{"formula": "CoPtSe4", "sg": "P2/m", "case": "+3% uniaxial strain along [010]", "xc": "sX-LDA", "electronic density of states near the Fermi level (within about 0.2 eV) [states/eV per atom]": 0.255}